Calculated properties

monoclinic hafnia (P2_1/c), N at an interstitial site complexed with a Ti substitutional on Hf (N_i–Ti_Hf), charge 0, spin 1/2, about C1 symmetry, nucleus: Hf with 6 O at 2.03 to 2.25 Å and 1 N at 2.24 Å, 2.24 Å from the atom with the most spin by HSE06 (remark: hardly checked against measurements for such a metal; this charge is never the stable one; the isotropic part lacks core polarization) → isotropic ¹⁷⁷Hf hyperfine coupling a 17.2 MHz, axial ¹⁷⁷Hf hyperfine coupling b (A∥ = a + 2b) 2.24 MHz
zinc-blende GaAs (F-43m), Te on As's site next to a vacancy of Ga, charge -1, spin 1/2, about Cs symmetry, nucleus: As with 4 Ga at 2.45 to 2.47 Å, 4.05 Å from the atom with the most spin by DD-PBE0 on HSE06 geometries (remark: sensitive to the k-mesh; rough, as it's sensitive to the k-mesh) → quadrupole coupling eQVzz/h of ⁷⁵As 7.97 MHz
adsorbate-free Ta(110), Zn atom (in C2H5Zn; bonded to C, and to 3 Ta of the surface) of reacted ZnEt2 (split into C2H5Zn (on Ta) and C2H5 (on Ta)), coverage 0.81 per nm² by r²SCAN ΔSCF on r²SCAN+rVV10 geometries (remark: not checked against measurements; other products may be lower) → core-level Zn 2p3/2 binding-energy shift (relative to Zn bonded to 2 C in gaseous ZnEt2, after adding the adsorbate-free surface's work function) -2.44 eV, initial-state part of the Zn 2p3/2 shift (relative to Zn bonded to 2 C in gaseous ZnEt2, after adding the adsorbate-free surface's work function) 0.89 eV, final-state (screening) part of the Zn 2p3/2 shift (relative to Zn bonded to 2 C in gaseous ZnEt2, after adding the adsorbate-free surface's work function) -3.33 eV
fluorinated rutile SnO2(110) (9.3 F/nm²), reaction Sn* + 4 F* + Hacnac(g) → Sn vacancy + SnF3(acnac)(g) + HF(g) (acnac = 4-iminopent-2-en-2-olate) at a top Sn atom (originally bonded to 5 O and 1 F), 1.29 nm² cell by rev-vdW-DF2//r²SCAN+rVV10 (remark: r2SCAN+rVV10 missed its lab check on which materials etch; sensitive to the slab's thickness) → overall reaction energy per atom removed 4.13 eV
cubic palladium (Fm-3m), one argon atom captured by a single vacancy, Ar next to 12 Pd by r2SCAN (remark: run without spin, though r2SCAN would give the crystal moments) → Bader charge of Ar -0.07 e, Bader volume of Ar 14.7 Å³
a-GaZnO (Ga:Zn = 5:1), O atom (neighbours Ga at 1.80 Å (which has 3 O), Ga at 1.91 Å (5 O), Ga at 1.95 Å (5 O); 3.27 Å from the defect) at an O vacancy holding one H (charge 0; as H on metal; the missing O was bonded to 2 Ga and 1 Zn; nearest metals Ga at 1.6 Å, Ga at 1.9 Å, Zn at 2.3 Å, Ga at 3.0 Å and Ga at 3.3 Å) by LAK on r²SCAN geometries (remark: a learned potential made the glass; this form is never the stable one in HSE06) → net s spin on the atom (in its PAW sphere) 0.005 electrons, net p spin on the atom (in its PAW sphere) 0.051 electrons
step in which adsorbed cyclo[CH(SiH)CHCHCHCH] gives up H to the Mo/Si-terminated MoSi2(110) surface of tetragonal MoSi2, leaving cyclo[CH(Si)CHCHCHCH]* by rev-vdW-DF2 (remark: not checked against measurements) → reaction energy (each species adsorbed separately) 0.39 eV
Zn2SnO4 (P4122) with Ti at 1.5×10²¹ cm⁻³ on 6.25% of Zn sites, periodic array of neutral dopants, site beside 6 O, at the undoped r2SCAN lattice, site symmetry 2, no spin-orbit coupling by LAK on r²SCAN geometries (remark: not checked against measurements) → mean energy of the second-lowest majority-spin Ti d level in the conduction band (above the valence band edge) 4.20 eV, bottom of the second-lowest majority-spin Ti d level in the conduction band (above the valence band edge) 4.05 eV, top of the second-lowest majority-spin Ti d level in the conduction band (above the valence band edge) 4.35 eV, filling of the second-lowest majority-spin Ti d level in the conduction band 0.0 %, share on Ti of the second-lowest majority-spin Ti d level in the conduction band 79 %